Calculated properties

Q: What does LDA give for an YHf₄Ru₅(1 1 0) slab (P4/mmm) (9.1 Å thick layer)?
A: The DOS within ~0.2 eV of E_F is 0.796 states/eV per atom.

Q: What does r²SCAN give for Sc₂Se₂Te (Immm)?
A: The atomic volume is 27.0 Å^3/atom.

Task: estimate the r2SCAN+D3(BJ) result for Ba incorporated on the Lu sublattice in beta-Lu₂Si₂O₇ (1 out of 6).
Answer: total spin moment per cell 1 μ_B and largest atomic spin magnetic moment 0.160 μ_B

Task: estimate the SevenNet-0 (machine-learned potential) result for MgHfO3 (R-3).
Answer: atomic volume 11.7 Å^3/atom

Q: What does TM give for a 2D form of HfTaS₃Se (Pm) (2-layer slab)?
A: The DOS within ~0.2 eV of E_F is 0.384 states/eV per atom.

Q: What does HSE06 give for Zr incorporated on the Ti sublattice in TiRh₅ (Cmmm) (1 out of 6)?
A: The ΔE_sub is -0.08 eV.

Task: estimate the r2SCAN+rVV10 result for Si substituting for B (site 5 of 7) in B7N4P3 (Imm2) (14.3% Si).
Answer: calculated HOMO-LUMO gap 0.000 eV

Task: estimate the r²SCAN result for the (100) surface of Pb4GeSe5 (I4) (9.5 Å film).
Answer: electron affinity χ 3.40 eV

Task: estimate the r²SCAN result for the (110) surface of Ca2Ge3O8 (C2/m) (15.4 Å film).
Answer: ionization energy 7.03 eV

Task: estimate the r²SCAN result for tetragonal CsAuI₃.
Answer: unit cell dimension a 8.354 Å, c-axis lattice parameter 12.27 Å, calculated density 5.512 g/cm³, nearest-neighbor distance averaged over all atoms 2.964 Å and nearest-neighbor distance averaged over I atoms 2.658 Å
When it is measured, a = 8.284, c = 12.092 Å (tetragonal distorted perovskite, powder X-ray diffraction).

Q: What does HSE06 give for Sr2ZrPbO6 (R3)?
A: The calculated bandgap energy is 4.03 eV.

Task: estimate the HISS+SOC result for a sheet of ScSe2 (P-1) (2 layers).
Answer: calculated bandgap energy 2.65 eV

Task: estimate the PBEsol result for Ga substituting for Si (next to 3 Mo and 3 Ti) in Ti5MoC4Si2 (P3m1) (1 in 8).
Answer: DOS within ~0.4 eV of E_F 0.314 states/eV per atom

Q: What does HSE06 give for the (100) surface of ScSeS (P-1) (11.2 Å film)?
A: The nearest-neighbor distance averaged over all atoms is 2.439 Å, the slab thickness between the outermost nuclei is 9.999 Å and the minimum interatomic distance is 2.377 Å.

Q: What does rev-vdW-DF2 give for the (10-10) surface of La3RhAl3Sn2 (P-62m) (19.3 Å film)?
A: The DOS within ~0.2 eV of E_F is 0.505 states/eV per atom.

Task: estimate the PBEsol result for a MgY₂(0 0 1) slab (Cmcm) (10.8 Å thick layer).
Answer: work function 3.46 eV

Q: What does r²SCAN give for N incorporated on the C sublattice (next to 6 Ti) in TaNb₄Ti₂C₇ (R3̄m) (14.3% N substitution)?
A: The unit cell dimension a is 3.132 Å, the c-axis lattice parameter is 53.64 Å, the avg. dopant–NN distance (6 neighbors) is 2.191 Å and the volumetric strain based on volume per atom is -0.823 %.

Task: estimate the HSE06 result for a neutral N vacancy (site 4 of 4) in Hf4CN3 (C2/m) (48-atom cell, from the pure elements) (remark: doubtful: it includes the strain energy of another functional's geometry).
Answer: ΔE_f 3.05 eV

Q: What does HSE06 give for the (001) surface of AgSn2Bi (P21/m) (11.1 Å film)?
A: The DOS within ~0.2 eV of E_F is 0.341 states/eV per atom.

Q: What does r²SCAN give for a neutral vacant Nb site in TaNbCu₂Al₂ (Amm2) (36-site supercell)?
A: The average outward movement of the atoms coordinating the defect site is 0.004 Å and the maximum change in position of a host atom is 0.068 Å.

Q: What does HSE06+D3 give for a 2D form of Pd₂Se₃ (Cmcm) (2-layer slab)?
A: The cleavage energy E_cl is 0.29 J/m2.

Q: What does r²SCAN give for La2Ru2CGe2 (C2/m)?
A: The DOS within ~0.4 eV of E_F is 0.479 states/eV per atom.

Task: estimate the PBEsol result for Mg substituting for Ag in W4Ag (I4/m) (1 in 5).
Answer: DOS within ~0.4 eV of E_F 0.774 states/eV per atom

Q: What does PBEsol give for Ni incorporated on the Al sublattice in MoSi2-type Au₂Al (1 out of 9)?
A: The ΔE_sub is 1.23 eV.